| Formula | Case | Functional | Remark | Heaped or upright form energy, taken relative to the flat-lying form [eV] |
|---|---|---|---|---|
| a 4-atom Pd cluster on α-cristobalite SiO2(101) with 2.4 OSiMe3 and 2.4 OH per nm² | unreacted with the surface | HSE06+D3(BJ)//r2SCAN+rVV10 | the same calculation in r2SCAN+rVV10 missed its lab check; may include a change of the surface itself; an atom lies within the surface; the flat form isn't level | -0.40 |
| Mn_6 cluster on the clean ZrN(100) surface | unreacted with the surface | RPBE | the same calculation in r2SCAN+rVV10 missed its lab check; the program warned about an electronic state | -1.11 |
| Mg cluster with 3 atoms on θ-TaN(0001), the next N sites being fully occupied by NH | unreacted with the surface | r2SCAN+rVV10 | this method missed its lab check; rests on an intact structure that is metastable against reacting with the surface; the program warned about an electronic state; the slab's magnetism may be an artefact; an idealized termination | 0.56 |
| cluster of 3 Bi atoms on adsorbate-free Ge(100) in the p(2×2) buckled-dimer reconstruction | unreacted with the surface | GGA-PBEsol | the same calculation in r2SCAN+rVV10 missed its lab check; may include a change of the surface itself | 0.58 |